{"compound": "Si2C6H18S", "space_group": "C2/c, #15", "method": "diffusion Monte Carlo on cohesion (with LDA's fixed nodes, against r²SCAN)", "DMC correction to the cohesive energy [eV per atom]": 0.03}
{"compound": "γ-CuI", "space_group": "F-43m", "system": "(211) surface", "method": "r2SCAN meta-GGA", "specific surface energy [J/m2]": 0.17}
{"compound": "Tb4AlTe3", "space_group": "P2/c, #13", "method": "r²SCAN+rVV10", "mass density [g/cc]": 7.48, "decomposition energy (negative if stable) [meV per atom]": 28, "N(E_F) [per eV per atom]": 0.31}
{"compound": "CaCuBi", "space_group": "P63/mmc, #194", "method": "r2SCAN meta-GGA", "average volume per atom [Å^3/atom]": 24.8}